When the Ba_Hf–V_O complex in m-HfO₂ (charge -1, spin 1/2, on the O site with 3 Hf at a mean 2.08 Å, about C1 symmetry, nucleus: Ba with 8 O at 2.38 to 3.37 Å, part of the defect, 3.54 Å from the atom with the most spin) is calculated with PBEsol on HSE06 geometries (remark: the isotropic part lacks core polarization), the isotropic ¹³⁷Ba hyperfine coupling a is 438 MHz and the anisotropic ¹³⁷Ba hyperfine parameter b (A∥ = a + 2b) is 44.7 MHz.